Formula & Space group & Theory & Mean Bader charge (Sr) [e] & Mean Bader charge (Ni) [e] & Mean Bader charge (Pt) [e] \\
\hline
Pt3Ni2Sr & P6/mmm & r2SCAN meta-GGA & 1.44 & 0.20 & -0.61 \\